Ge1 O4 Si1 (P21); DFT-PBE; volume 16.1 Å³/atom